When USeBr [P-1] is calculated with r²SCAN+rVV10 shifted to the HSE06 gap, the calculated E$_{onset}$ − E$_{g}$ is 0.08 eV, the photon energy at which the direct absorption coefficient reaches 10 μm⁻¹ is 1.93 eV, the direct absorption coefficient at 589 nm is 21 per μm and the ideal PCE at 0.5 μm absorber thickness (direct transitions only) is 25.8 %.
When Na$_{3}$NpS$_{4}$ [P2/c] is calculated with r²SCAN shifted to the HSE06 gap, the calculated E$_{onset}$ − E$_{g}$ is 0.14 eV, the photon energy at which the direct absorption coefficient reaches 10 μm⁻¹ is 1.32 eV, the direct absorption coefficient at 589 nm is 13 per μm and the ideal PCE at 0.5 μm absorber thickness (direct transitions only) is 28.0 %.